{"formula": "1T-PtSe2", "xc": "RPA@r²SCAN", "energy of formation [eV per atom]": -0.4}
{"formula": "Ir3Hf2", "sg": "I4/mmm", "xc": "DFT-LDA", "remark": "doubtful: it includes the strain energy of another functional's geometry", "energy of formation [eV per atom]": -0.7}
{"formula": "ordered In2Te0.5S0.5", "sg": "Amm2", "xc": "PET-MAD-S 1.6 (machine-learned potential)", "energy of formation [eV per atom]": -0.3}
{"formula": "PtPdSi", "sg": "P4/nmm", "case": "superlattice with a 1 + 1 repeat", "xc": "SCAN", "remark": "doubtful: it includes the strain energy of another functional's geometry", "energy of formation [eV per atom]": -0.8}
{"formula": "Nb3Sb", "sg": "Pm-3n", "xc": "GGA-PBEsol", "energy of formation [eV per atom]": -0.3}
{"formula": "CdFrAs", "sg": "P-6m2", "xc": "HSE", "energy of formation [eV per atom]": -0.4}
{"formula": "In2CuNi5", "sg": "R-3m", "xc": "DFT-LDA", "remark": "doubtful: it includes the strain energy of another functional's geometry", "energy of formation [eV per atom]": 0.0}
{"formula": "In2LiAsS2", "sg": "I-4m2", "xc": "N12", "energy of formation [eV per atom]": -0.6}
{"formula": "ZnCuNiY", "sg": "R3m", "xc": "SevenNet-0 (machine-learned potential)", "energy of formation [eV per atom]": -0.3}
{"formula": "Nb2C", "sg": "P-3m1", "xc": "HSE", "energy of formation [eV per atom]": -0.7, "experimental value": "Nb2C (β): formation enthalpy -195 kJ/mol (298.15 K)"}
{"formula": "Pd2Pt2Mo", "sg": "C2/m", "xc": "WC", "remark": "doubtful: it includes the strain energy of another functional's geometry", "energy of formation [eV per atom]": -0.2}
{"formula": "YCaS2", "sg": "P4/mmm", "xc": "MACE-MPA-0 (machine-learned potential)", "energy of formation [eV per atom]": -2.1}